Simulation summary

crystal & functional & valence offset (film less substrate) [eV] & conduction offset (film less substrate) [eV] \\
\hline
Fm-3m CsH(100) on Pbam Ca2SnO4(101) & r2SCAN+rVV10 with HSE06 band edges & 1.27 & 0.01 \\